Computed values

Compound, Symmetry, Case, expt., Theory, Result
Rb₂PtH₄, P4₂/mnm, -, -, r²SCAN, ΔE_hull 0.0 meV/atom; cohesive energy 2.84 eV atom⁻¹; ρ_calc 4.24 g/cm^3; formation enthalpy with spin-orbit coupling -0.471 eV atom⁻¹
Y₂Rh₄Ga₃, Cmce, -, -, r²SCAN, enthalpy of formation -0.91 eV atom⁻¹
Mg₄RhAu₃, P4/mmm, -, -, r²SCAN, density of states at the Fermi level 0.28 per eV per atom
FrKSnS₃, C2/m, 119Sn Mössbauer parameters, -, r2SCAN+rVV10, tin isomer shift referenced to SnO₂ or CaSnO₃ 1.30 mm/s; Sn quadrupole splitting 1.38 mm/s; Vzz(Sn) -14.6 ×10²¹ V/m²; Sn-site field-gradient asymmetry parameter 0.95
GdHoCu2O2S2, P4mm, -, -, r²SCAN, me* in the ab plane 0.32 m0; conduction-band effective mass along c 0.58 m0
gudmundite (FeSbS), -, -, -, HSE06, computed minimum direct energy gap 1.67 eV; computed energy gap including spin-orbit interaction 1.29 eV; computed minimum direct band gap with spin-orbit coupling 1.63 eV
Cs₂ThCl₄F₂, C2/m, -, -, r2SCAN+rVV10, average Cs Bader charge 0.89 e; average Th Bader charge 2.75 e; average Cl Bader charge -0.75 e; average F Bader charge -0.76 e
Zr₃Ir₂PdZnIn₂, Amm2, -, -, r²SCAN, enthalpy of formation -0.76 eV atom⁻¹
Sc₈Cu₂In, C2/m, -, -, r²SCAN, enthalpy of formation -0.21 eV atom⁻¹
Ca₇Pt₂Au₂, Imm2, -, -, r²SCAN, real permittivity ε′ at 633 nm -11; imaginary part of the relative permittivity at 633 nm 11
C₂H₆ClNO₄S₂, P2₁/c, -, -, r2SCAN+rVV10, unsigned quadrupole coupling constant (QCC) of Cl 109 MHz; position of the highest-frequency peak in the chlorine NQR spectrum 54.4 MHz
EuPdP, P6₃/mmc, -, -, r²SCAN, total magnetic moment per atom 2.22 μB/atom
TiCo2Zn, Fm-3m, -, -, r²SCAN, Ti 3d partial density of states at the Fermi level per eV per Ti atom 0.40; Co 3d partial density of states at the Fermi level per eV per Co atom 0.46; Zn 3d partial density of states at the Fermi level per eV per Zn atom 0.022
SrAg₄As₂, R3̄m, -, -, r²SCAN, color coordinate L* 75; CIE 1976 a* coordinate -2; color parameter b* 5; metric chroma C*ab 5
CaYRu₂Si₂, P4mm, -, -, r²SCAN, Vzz(Ru) 8.61 ×10²¹ V/m²; Ru-site field-gradient asymmetry parameter 0.13; unsigned quadrupole coupling constant (QCC) of Ru 95.7 MHz; position of the highest-frequency peak in the ruthenium NQR spectrum 28.6 MHz
Y3AlS6, Cmc21, -, -, r2SCAN with spin–orbit coupling, magnitude of the valence-band spin splitting 0.00 meV; spin-splitting energy ΔE (CB) 0.00 meV
K2Na2ZnAs2, R-3m, -, -, r2SCAN+rVV10, unsigned quadrupole coupling constant (QCC) of Na 3.66 MHz; position of the highest-frequency peak in the sodium NQR spectrum 1.83 MHz; Vzz(Zn) -15.6 ×10²¹ V/m²; Zn-site field-gradient asymmetry parameter 0.00; unsigned quadrupole coupling constant (QCC) of Zn 46.1 MHz; position of the highest-frequency peak in the zinc NQR spectrum 13.8 MHz
Sc5Pb3, P63/mcm, -, -, r²SCAN, ρ × λ (worst axis) 48.0 ×10⁻¹⁶ Ω m²; transport spin polarisation 36 %
SrBi₂Te₄, Cmcm, -, -, r2SCAN+rVV10, ΔE_hull 74 meV/atom; cohesive energy 3.14 eV atom⁻¹; ρ_calc 6.75 g/cm^3; formation enthalpy with spin-orbit coupling -0.633 eV atom⁻¹
BaSrCo₂O₆, P6̄m2, -, -, r2SCAN+U, electron effective mass m* 15.00 m0
Y₂PtZn₃, Pmm2, -, -, r²SCAN, mean atomic volume 20.0 Å^3/atom
palladium selenite (PdSeO₃), C2/m, -, -, r2SCAN+rVV10 shifted to the HSE06 gap, refractive index n (λ → ∞) 2.16; electronic dielectric constant 4.68; refractive index at a wavelength of 589 nm 2.27; optical birefringence (λ → ∞) 0.277; birefringence at 589 nm 0.347; direct absorption edge (α = 1 μm⁻¹) 2.97 eV
CaCu2Si, Cmcm, -, -, r²SCAN, real permittivity ε′ at 633 nm -0.07; imaginary part of the relative permittivity at 633 nm 8.6
NaLiMoO₄, Cmcm, -, -, r2SCAN shifted to the HSE06 gap, refractive index at 589 nm for light polarized along a 1.84; refractive index nb at 589 nm 1.90; refractive index along the c axis at 589 nm 1.88
AuInTe2, Pccm, -, "AuInTe2 (amorphous): refractive index = 3.8 (film, at 650 nm); AuInTe2 (chalcopyrite, I-42d): refractive index = 3.3 (film, at 650 nm)", r2SCAN+rVV10 shifted to the HSE06 gap, refractive index at 589 nm for light polarized along a 3.42; refractive index nb at 589 nm 3.77; refractive index along the c axis at 589 nm 3.60
NiRuZnGe, F4̄3m, -, -, r²SCAN, density of states at the Fermi level 0.45 per eV per atom
Rb₂PuBr₄F₂, C2/m, -, -, r2SCAN+rVV10, magnitude of the spin contribution to the plutonium magnetic moment in the presence of SOC 3.28 μB; total spin magnetic moment with spin-orbit coupling 3.85 μB per formula unit
LaSc₂NiIr₂Sn₃, Amm2, -, -, r²SCAN, volume-specific absorption cross-section σ_abs/V of a small sphere in H₂O (400–700 nm) 12 μm²/μm³; volume-specific absorption cross-section σ_abs/V of a small sphere in H₂O (700–1350 nm) 4.5 μm²/μm³
C₁₅H₁₀Cl₂O₂, P1̄, -, -, r2SCAN+rVV10, electron occupation of the 3p subshell per chlorine atom 5.0; band center ε_3p − E_VBM of occupied Cl states -3.80 eV
YAuAl₃, I4mm, -, -, r²SCAN, Y 4d partial density of states at the Fermi level per eV per Y atom 0.45; Au 5d partial density of states at the Fermi level per eV per Au atom 0.047; Al 3p partial density of states at the Fermi level per eV per Al atom 0.18
Mn₂NiZn, P4mm, -, -, r2SCAN with spin–orbit coupling, orbital magnetic moment of nickel with spins along c 0.035 μB; mL(Ni) with spins along the a direction 0.032 μB
Ca₂Ag₃Al₂, C2/m, -, -, r²SCAN, real permittivity ε′ at 633 nm -8.5; imaginary part of the relative permittivity at 633 nm 11